Calculated properties

Si diffusion along the Σ19 (116)[1-10] symmetric tilt grain boundary in bcc W / PBEsol (remark: the same calculation in r2SCAN missed its lab check) / segregation energy from its most stable site in bulk W (negative if bound) -2.06 eV